DFT results

At the PBEsol+U level, a (010) slab of HgCu₂SiSSe₃ in Cm (film thickness 4.0 Å) (remark: doubtful: it includes the strain energy of another functional's geometry) shows a surface energy per unit area of 0.41 J/m2.

According to r²SCAN, a (11-20) slab of chromium titanium hafnium nitride CrTiHfN₃ in P3m1 (film thickness 4.6 Å) (remark: not the ground state; doubtful: it includes the strain energy of another functional's geometry) has a surface energy per unit area of 2.80 J/m2.

According to r2SCAN+SOC, a (100) slab of ordered In₀.₆Al₀.₄As₀.₈Sb₀.₂ in Imm2 (film thickness 8.5 Å) (remark: doubtful: it includes the strain energy of another functional's geometry) has a surface energy per unit area of 0.60 J/m2.

According to PBEsol+SOC, a (100) slab of neptunium palladium silicide NpPd₂Si₂ in I4/mmm (film thickness 4.0 Å) (remark: not the ground state) has a surface energy per unit area of 1.76 J/m2.

According to GGA-PBEsol, a (001) slab of Nb-W-Mo compound Nb₆WMo₅ in Immm (film thickness 20.3 Å) has a surface energy per unit area of 2.84 J/m2.

At the r2SCAN+rVV10+SOC level, a (001) slab of Ba-Pt-Ga compound BaPtGa in P2₁3 (film thickness 3.4 Å) (remark: doubtful: it includes the strain energy of another functional's geometry) shows a surface energy per unit area of 0.97 J/m2.

At the HSE level, a (0001) slab of Mn-Ni compound MnNi₃ in P6₃/mmc (film thickness 4.0 Å) (remark: doubtful: it includes the strain energy of another functional's geometry) shows a surface energy per unit area of 1.58 J/m2.

At the GGA-PBEsol level, a (110) slab of Ti-Ru-Sn compound Ti₄Ru₅Sn in P4/mmm (film thickness 4.3 Å) shows a surface energy per unit area of 2.29 J/m2.

According to GGA-PBEsol, a (001) slab of cesium mercury fluoride Cs₂HgF₄ in I4/mmm (film thickness 14.2 Å) has a surface energy per unit area of 0.14 J/m2.

According to WC, the (11-20) surface of CsLiTeCl6 in P312 (9.9 Å film) (remark: doubtful: it includes the strain energy of another functional's geometry) has a surface energy per unit area of 0.23 J/m2.

At the GGA-PBEsol level, a (100) slab of scandium rhodium silicide ScRh₂Si₂ in I4/mmm (film thickness 3.9 Å) shows a surface energy per unit area of 2.06 J/m2.

According to r2SCAN+rVV10, a (100) slab of Ni-Al compound Ni₅Al₃ in Pbam (film thickness 12.4 Å) has a surface energy per unit area of 2.66 J/m2.

According to DFT-LDA, a (111) slab of fluorite-type Ga₂Au (film thickness 14.0 Å) (remark: doubtful: it includes the strain energy of another functional's geometry) has a surface energy per unit area of 0.87 J/m2.

According to PET-MAD-S 1.6 (machine-learned potential), the (001) surface of ScZnSn in Pnma (12.3 Å film) has a surface energy per unit area of 1.07 J/m2.

At the GGA-PBEsol level, the (001) surface of LaAlGe2 in Cmcm (11.8 Å film) shows a surface energy per unit area of 0.64 J/m2.

At the MACE-MPA-0 (machine-learned potential) level, a (10-11) slab of Au-Cu compound Au₆Cu₇ in R-3m (film thickness 8.4 Å) shows a surface energy per unit area of 0.96 J/m2.

According to MACE-MPA-0 (machine-learned potential), the (100) surface of Pd4Ag3Ga in I4/mmm (6.2 Å film) has a surface energy per unit area of 1.02 J/m2.

According to PET-MAD-S 1.6 (machine-learned potential), a (100) slab of calcium aluminum fluoride Ca₂AlF₈ in C2/m (film thickness 4.4 Å) has a surface energy per unit area of 0.81 J/m2.

According to GGA-PBEsol, a (100) slab of La-Ag-Sn compound La₄Ag₃Sn in I4/mmm (film thickness 13.5 Å) has a surface energy per unit area of 0.84 J/m2.

According to MACE-MPA-0 (machine-learned potential), a (100) slab of Zn₂BeSSe₂ in Imm2 (film thickness 5.7 Å) has a surface energy per unit area of 0.36 J/m2.

At the PET-OMat-S (machine-learned potential) level, a (110) slab of Heusler GaNi₂Sc (film thickness 10.5 Å) shows a surface energy per unit area of 1.29 J/m2.

According to rev-vdW-DF2, the (100) surface of Pt7SnSb2 in I4/mmm (5.9 Å film) (remark: doubtful: it includes the strain energy of another functional's geometry) has a surface energy per unit area of 1.30 J/m2.

According to GGA-PBEsol, a (110) slab of scandium ruthenium silicide Sc₄Ru₃Si in P4/mmm (film thickness 11.4 Å) has a surface energy per unit area of 1.93 J/m2.

At the r2SCAN+D4 level, the (11-20) surface of B4P2AsSb in R3m (6.7 Å film) shows a surface energy per unit area of 1.55 J/m2.

According to PET-MAD-S 1.6 (machine-learned potential), the (11-20) surface of MgHf2C in R3m (4.9 Å film) has a surface energy per unit area of 2.12 J/m2.

According to HSE12s, a (001) slab of Ta-Au-Al compound TaAuAl in P4/nmm (film thickness 8.7 Å) (remark: doubtful: it includes the strain energy of another functional's geometry) has a surface energy per unit area of 1.04 J/m2.

At the GGA-PBEsol level, a (110) slab of strontium lead sulfide Sr₄PbS₅ in I4/m (film thickness 6.7 Å) shows a surface energy per unit area of 0.72 J/m2.

At the HSE level, a (100) slab of strontium copper tantalum sulfide SrCuTaS₄ in P2₁/m (film thickness 11.1 Å) shows a surface energy per unit area of 1.13 J/m2.

At the HSE12s level, a (110) slab of Ti-V-Ru-Sn compound TiVRuSn in F-43m (film thickness 6.7 Å) (remark: doubtful: it includes the strain energy of another functional's geometry) shows a surface energy per unit area of 2.13 J/m2.

According to PBEsol+SOC, a (110) slab of Pu-In compound PuIn in P4/mmm (film thickness 11.0 Å) (remark: doubtful: the cells may be in different spin or electronic states, so their differences needn't come from the stated change) has a surface energy per unit area of 1.09 J/m2.

At the r²SCAN level, a (010) slab of cesium vanadium chloride CsVCl₆ in C2/m (film thickness 10.3 Å) shows a surface energy per unit area of 0.06 J/m2.

At the HISS level, the (10-10) surface of CaSb in P63/mmc (8.2 Å film) (remark: doubtful: it includes the strain energy of another functional's geometry) shows a surface energy per unit area of 0.48 J/m2.